Calculations on a neutral Cd vacancy (site 4 of 5) in Cd5ZnTe6 [Pm] (24-atom cell) with HSE06 yield a calculated max. energy gap near EF of 1.577 eV and a calculated gap between the highest occupied and lowest unoccupied levels of 0.000 eV.